Simulation summary

- the reaction BHOC(CF3)(CHC(CF3)(O))* → hfac* + BH* on Ru(0001), hfac: hexafluoroacetylacetonate: harmonic transition-state theory on optB88-vdW//rev-vdW-DF2 (remark: the same calculation in rev-vdW-DF2 missed its lab check on barriers) base-10 logarithm of the forward reaction rate constant in s⁻¹ at 200 °C 1.1, base-10 logarithm of the forward reaction rate constant in s⁻¹ at 300 °C 3.1, base-10 logarithm of the forward reaction rate constant in s⁻¹ at 400 °C 4.5, log10 of the reverse rate coefficient in s⁻¹ per surface site at 300 °C, for unit coverages of the reacting species 7.1
- reaction Mo(N(CH3)2)4* → Mo(N(CH3)2)3* + N(CH3)2* on Mo(110) precovered with 3.4 N(CH3)2 per nm², surface cell area 1.75 nm²: harmonic transition-state theory on r²SCAN+rVV10//rev-vdW-DF2 (remark: the same calculation in rev-vdW-DF2 missed its lab check on clean surfaces' barriers; may be too fast, as any rise to the separated fragments isn't counted) base-10 logarithm of the forward reaction rate constant in s⁻¹ at 200 °C 9.1, base-10 logarithm of the forward reaction rate constant in s⁻¹ at 300 °C 9.8, base-10 logarithm of the forward reaction rate constant in s⁻¹ at 400 °C 10.2, log10 of the probability of reaction per impinging gas molecule at 300 °C, provided the layer does not block it -2.9